When heavily P-doped In<sub>2</sub>O<sub>3</sub> (Ia-3) with 3.12% substitution on the In sublattice (9.5×10²⁰ cm⁻³) (uncharged dopants in a regular array, each next to 6 oxygen atoms, r2SCAN lattice as before doping, point symmetry 2 at the dopant, SOC ignored) is calculated with TASK on r2SCAN geometries (remark: not checked against measurements), the electron Fermi energy referenced to the conduction band edge is 1.570 eV.
When Zr_Mg-doped MgZnO<sub>2</sub> (Pmc2_1, 3.12% of Mg sites, 6.6×10^20 cm^-3) (neutral dopants arranged periodically in an ordered alloy, fixed undoped r2SCAN cell, without spin-orbit interaction) is calculated with DFT (r2SCAN) (remark: not checked against measurements), the Fermi level referenced to the CBM in the charged, jellium-compensated undoped cell with as many conduction electrons is 1.101 eV.
We ran LAK on r2SCAN geometries on InGaZnO4 (R3m) with Sb on 4% of the Zn sites (4.9×10²⁰ cm⁻³) (crystal with Ga and Zn in separate layers, periodic array of neutral dopants, at the undoped r2SCAN lattice, site symmetry m, no spin-orbit coupling) (remark: not checked against measurements) and found that its electron Fermi energy referenced to the conduction band edge is 0.590 eV.
When cubic SrTiO3 (Pm-3m) with H on 1.23% of the O sites (6.2×10²⁰ cm⁻³) (periodic array of neutral dopants, at the undoped r2SCAN lattice, no spin-orbit coupling) is calculated with DFT (r2SCAN) (remark: not checked against measurements), the electron Fermi energy referenced to the conduction band edge is 0.108 eV.
We ran TASK on r2SCAN geometries on MgZnO2 (Pmc21) with Ga on 6.25% of the Mg sites (1.3×10²¹ cm⁻³) (ordered alloy, periodic array of neutral dopants, at the undoped r2SCAN lattice, no spin-orbit coupling) (remark: not checked against measurements) and found that its Fermi level referenced to the CBM in the charged, jellium-compensated undoped cell with as many conduction electrons is 1.032 eV.
We ran LAK on r2SCAN geometries on InGaZnO4 (R3m) with B on 6.25% of the Zn sites (7.7×10²⁰ cm⁻³) (crystal with Ga and Zn in separate layers, periodic array of neutral dopants, at the undoped r2SCAN lattice, site symmetry m, no spin-orbit coupling) (remark: not checked against measurements; another form is close in energy, and other methods may prefer it) and found that its electron Fermi energy referenced to the conduction band edge is 0.965 eV.
When 2H-WSe2 (P63/mmc) with Br on 2.08% of the Se sites (6.7×10²⁰ cm⁻³) (bulk layered crystal, periodic array of neutral dopants, at the undoped r2SCAN+rVV10 lattice, no spin-orbit coupling) is calculated with LAK on r2SCAN+rVV10 geometries (remark: not checked against measurements; the sampled k-points may miss some valleys), the Fermi level referenced to the CBM in the charged, jellium-compensated undoped cell with as many conduction electrons is 0.161 eV.
When Ce-doped β-Ga<sub>2</sub>O<sub>3</sub> (C2/m, 1.67% of Ga sites substituted, 6.3×10²⁰ cm⁻³) (periodic supercell, dopant charge state q = 0, site next to 6 O, undoped r2SCAN cell parameters, SOC not included) is calculated with TASK on r2SCAN geometries (remark: not checked against measurements; dopant states pin the Fermi level, so the carrier count is an estimate), the electron Fermi energy referenced to the conduction band edge is 0.323 eV.
We ran LAK on r2SCAN geometries on I-doped cubic ZnS (F-43m) with 1.56% of the S sites substituted (4.0×10²⁰ cm⁻³) (periodic dopants in the neutral charge state, lattice vectors of the r2SCAN-relaxed undoped host, spin-orbit effects omitted) (remark: not checked against measurements) and found that its penetration of the Fermi level into the rigid conduction band of the undoped host filled with as many electrons is 0.680 eV and its D(E<sub>F</sub>) for rigid bands of the pure host at matched electron density is 1.2e+21 per eV per cm³.
When ZnTe (F-43m) at a substitutional I doping level of 2.8×10²⁰ cm⁻³ (Te-site dopant fraction x = 1.56%) (ordered doping with neutral centers, lattice parameters constrained to undoped r2SCAN+rVV10 values, excluding spin-orbit coupling) is calculated with LAK on r2SCAN geometries (remark: not checked against measurements; the sampled k-points may miss some valleys), the Fermi level referenced to the CBM in the charged, jellium-compensated undoped cell with as many conduction electrons is 0.395 eV.
We ran DFT (r2SCAN) on Zn<sub>2</sub>SnO<sub>4</sub> (P<sub>4122</sub>):H_O 3.12%, 1.5×10²¹ cm⁻³ (supercell with periodic neutral dopants, first shell 3 Zn and 1 Sn, lattice vectors of the undoped host (r2SCAN), local symmetry 1, scalar-relativistic (no SOC)) (remark: not checked against measurements; the Fermi level is uncertain) and found that its electron Fermi energy referenced to the conduction band edge is 1.068 eV.
When the F-43m phase of AlAs with Te-for-As substitution at 6.25% of the As positions (doping level 1.4×10²¹ cm⁻³) (periodic dopants in the neutral charge state, lattice vectors of the r2SCAN-relaxed undoped host, spin-orbit effects omitted) is calculated with HSE06 on r2SCAN geometries (remark: not checked against measurements), the penetration of the Fermi level into the rigid conduction band of the undoped host filled with as many electrons is 0.499 eV and the D(E<sub>F</sub>) for rigid bands of the pure host at matched electron density is 5e+21 per eV per cm³.
When P-4m2 Si<sub>3</sub>Ge containing P_Si substitutional defects at 3.8×10²⁰ cm⁻³ (1.04% of all Si sites) (ordered alloy, periodic neutral doping, site next to 4 Si atoms, host r2SCAN lattice (no dopant-induced strain), site symmetry -42m, without spin-orbit coupling) is calculated with LAK on r2SCAN geometries (remark: not checked against measurements; another form is close in energy, and other methods may prefer it; the sampled k-points may miss some valleys), the electron Fermi energy referenced to the conduction band edge is 0.266 eV.
When GaSb (F-43m) with Sn on 3.12% of the Ga sites (5.5×10²⁰ cm⁻³) (periodic array of neutral dopants, at the undoped r2SCAN+rVV10 lattice, no spin-orbit coupling) is calculated with TASK on r2SCAN geometries (remark: not checked against measurements), the penetration of the Fermi level into the rigid conduction band of the undoped host filled with as many electrons is 0.546 eV and the D(E<sub>F</sub>) for rigid bands of the pure host at matched electron density is 2.8e+21 per eV per cm³.
When hexagonal wurtzite-phase CdS, space group P6₃mc (No. 186), with Cl on 6.25% of the S sites (1.2×10^21 cm^-3) (ordered doping with neutral centers, lattice parameters constrained to undoped r2SCAN+rVV10 values, excluding spin-orbit coupling) is calculated with TASK on r2SCAN geometries (remark: not checked against measurements), the electron Fermi energy referenced to the conduction band edge is 1.167 eV.
We ran DFT (r2SCAN) on AlAs (F-43m) at a substitutional Se doping level of 3.4×10²⁰ cm⁻³ (As-site dopant fraction x = 1.56%) (periodic dopants in the neutral charge state, lattice vectors of the r2SCAN-relaxed undoped host, spin-orbit effects omitted) (remark: not checked against measurements) and found that its Fermi level referenced to the CBM in the charged, jellium-compensated undoped cell with as many conduction electrons is 0.219 eV.